First-principles data

| compound | system | theory | remark | initial-state zinc 1s core-electron binding energy minus its mean value in the film without defects [eV] | Zn 1s binding energy shift without final-state effects, relative to the same atom in the absence of the defect [eV] |
|---|---|---|---|---|---|
| InGaZnO4 (amorphous, quench rate = 270 K/ps) | Zn atom (bonded to 4 O; 3.91 Å from the defect) at interstitial H (charge -1; as a hydroxyl; nearest metals Ga at 2.3 Å, Ga at 2.3 Å, Zn at 2.4 Å, Zn at 2.5 Å and In at 3.2 Å) | DFT (r2SCAN) | not checked against measurements; a learned potential made the glass; metals trap two of the electrons, and in HSE06 such forms are almost never as stable as charge +1; includes a lasting rearrangement of the glass; without the cell's charged background, about 0.2 eV higher per unit of positive charge; with the core hole its sign may differ | 0.17 | 0.07 |